* bixbyite indium oxide, fluorine dopant on an oxygen site next to a nitrogen dopant on an oxygen site, charge +1, spin 1/2, about C1 symmetry, nucleus: In with 5 O at 2.09 to 2.21 Å and 1 N at 2.54 Å, 2.54 Å from the atom with the most spin: hybrid DFT (HSE06) (remark: the isotropic part lacks core polarization) isotropic part of the ¹¹⁵In hyperfine interaction -191 MHz, anisotropic ¹¹⁵In hyperfine interaction constant b (A∥ = a + 2b) 12.7 MHz